First-principles data

compound & symmetry & case & method & result \\
\hline
clinopyroxene MgGeO3 & C2/c & Mg vacancy & the study of a defect (r2SCAN, against HSE06's band edges, with one trapped carrier's self-interaction removed) & defect's formation energy in mid-gap, under the growth that favours it 3.30 eV \\
Hf$_{3}$GeO$_{8}$ & I$\bar{4}$2m, no. 121 & Zn in an interstitial position & the study of a defect (r2SCAN, against HSE06's band edges) & defect's formation energy in mid-gap, under the growth that favours it 3.74 eV; interstitial's formation energy in mid-gap, from its element 3.17 eV \\
ordered InSb$_{0.25}$As$_{0.75}$ & P$\bar{4}$3m, no. 215 & Ag in an interstitial position & the study of a defect (r2SCAN+rVV10, against HSE06's band edges) & defect's formation energy in mid-gap, under the growth that favours it 0.78 eV; interstitial's formation energy in mid-gap, from its element 0.78 eV \\
Cd2SnSiP4 & I-4 & Al on Si's site & the study of a defect (r2SCAN, against HSE06's band edges) & defect's formation energy in mid-gap, under the growth that favours it 0.20 eV; defect's formation energy in mid-gap on its cheapest site, under the growth that favours it 0.20 eV \\